Calculated properties

1. Al$_{3}$CuO$_{6}$ in R3, No. 146: r²SCAN mean atomic volume 8.7 Å3/atom
2. DyMo4Fe8 in I4/mmm: r²SCAN (remark: 4f moments left out) largest local moment 2.80 Bohr magnetons, net magnetization 1.13 T, magnitude of the spin polarisation P at the Fermi energy 11 %, energy of the lowest non-ferromagnetic order relative to the ferromagnetic state 111 meV per magnetic atom
3. Cu20Zn3Be7O40 in P3m1: r²SCAN (remark: the magnetic order is undecided) largest local moment 1.00 Bohr magnetons, energy of the lowest non-ferromagnetic order relative to the ferromagnetic state -40 meV per magnetic atom
4. In$_{3}$Ru$_{2}$La$_{3}$ in C2/m, No. 12, (311) surface: r²SCAN E$_{vac}$ − E$_{F}$ 3.43 eV
5. CuSc2TeO6 in P-1: r²SCAN+rVV10 density 5.21 g/cm3, decomposition energy (negative if stable) 86 meV/atom, cohesion energy 5.62 eV/atom
6. MoY$_{2}$O$_{5}$ in Immm, No. 71: r²SCAN mean atomic volume 12.8 Å3/atom
7. V$_{2}$P in Amm2, No. 38: r²SCAN ΔE$_{f}$ -0.86 eV/atom
8. CrP$_{2}$N$_{4}$ in P2/c, No. 13: r²SCAN+rVV10 ΔE$_{f}$ -0.47 eV/atom
9. Ti$_{3}$InN$_{5}$ in P4/nmm, No. 129: r²SCAN magnetic moment 0.00 μB per atom
10. SnBi$_{2}$O$_{4}$ in P4mm, No. 99: r²SCAN+rVV10 mean atomic volume 17.4 Å3/atom
11. Mo$_{2}$YN$_{5}$ in Pbcn, No. 60: r²SCAN density 4.30 g/cm3, decomposition energy (negative if stable) 153 meV/atom, cohesion energy 5.62 eV/atom
12. Ni$_{2}$GeTe$_{5}$ in R$\bar{3}$m, No. 166: r²SCAN+rVV10 mean atomic volume 23.8 Å3/atom